Within optB88-vdW//rev-vdW-DF2, COOH on Ru(0001) with 2.0 preadsorbed CH2CHCHCH2 per nm² (1.02 nm² surface supercell) (remark: the same calculation in rev-vdW-DF2 missed its lab check on clean surfaces) is found to have a reaction energy to form it from the gases H2O, CH4 and H2 of 0.69 eV and a change in adsorption energy relative to the clean surface (positive = weaker binding) of -0.27 eV.

Within r²SCAN, an H atom trapped in an O vacancy in amorphous In-Ga-Sn-Zn oxide (In:Ga:Sn:Zn = 2:1:1:2) (site mean, EF set to the CBM, μ values = ½E(O2) and ½E(H2)) (remark: a learned potential made the glass; not checked against measurements; some of its traps are shallow in r2SCAN, and may ionise in a larger cell; at some sites another trap is over 1 eV lower) is found to have a defect formation energy, q = -1 of 4.94 eV.

H_i near the SiO2/GaN(1-100) interface (4.6 Å into the amorphous SiO2 from interface 1, bonded to 1 O at charge +1, bonded to 1 Si at charge -1, Fermi level at the VBM of GaN, against H2 molecules) was studied in HISS (remark: one site in one model; its depth differs with its charge; not checked against measurements), where its formation energy (q = +1) equals -2.61 eV and its formation energy (q = -1) equals 5.51 eV.

the cyclic adsorbate cyclo[CCH2CH2CHCCHCH2CH] on a Pt(111) slab was studied in optB88-vdW//rev-vdW-DF2 (remark: the same calculation in rev-vdW-DF2 missed its lab check), where its formation energy (reference species: CH4(g), H2(g)) equals 6.96 eV.